Task: estimate the r2SCAN on r2SCAN+rVV10 geometries result for one N2 molecule in non-crystalline silicon oxycarbide containing 9 atom % C but no H (simulation cell Si42C10O64) (single-cell bottleneck in a ring containing 7 silicon and 7 oxygen atoms, center-to-nearest-atom distance 2.31 Å in the pristine glass, closest approach 2.52 Å between N and O) (remark: not checked against measurements; the glass is a bond-switching model; for the intact gas, which may also react with the glass).
Answer: permeation activation energy EP (maximum along the most favorable pathway through the glass, measured from the free gas) 1.08 eV and diffusion barrier (highest point on the lowest-barrier path through the glass, relative to the lowest-energy site) 1.17 eV

Task: estimate the PBE0-D3(BJ) on r2SCAN+rVV10 geometries result for one Kr atom in amorphous Si4O5N2 (at one cell's bottleneck, in a ring of 8 Si, 4 N and 4 O atoms, centred 1.77 Å from the nearest atom of the undisturbed glass, closest contact Kr to O 2.53 Å) (remark: not checked against measurements; a learned potential made the glass).
Answer: permeation activation energy EP (maximum along the most favorable pathway through the glass, measured from the free gas) 3.70 eV and diffusion barrier (highest point on the lowest-barrier path through the glass, relative to the lowest-energy site) 3.53 eV

Q: What does rev-vdW-DF2 on r2SCAN+rVV10 geometries give for one HF molecule in amorphous phase of SiO2 (remark: not checked against measurements; a learned potential made the glass; in some cells a lower path may be missing, or one of the path's saddles is unconfirmed, so the barrier may be too low)?
A: The median percolation barrier for permeation through 5 glass cells, each measured from the free gas is 0.11 eV and the diffusion energy barrier ΔE_diff (top of the easiest pathway through the glass, with the lowest-energy site as zero), median value for 5 cells is 0.50 eV.

Task: estimate the r2SCAN+rVV10 result for one H2O molecule in organosilicate glass (SiCOH) with CH2 as a quarter of its bridges (modelled as Si32C16O48H32) (at one cell's bottleneck, centred 1.75 Å from the nearest atom of the undisturbed glass, closest contact H to O 1.89 Å) (remark: not checked against measurements; the glass is a bond-switching model).
Answer: permeation activation energy EP (maximum along the most favorable pathway through the glass, measured from the free gas) -0.19 eV, diffusion barrier (highest point on the lowest-barrier path through the glass, relative to the lowest-energy site) 0.40 eV and permeation-barrier zero-point correction ΔE_ZPE 0.08 eV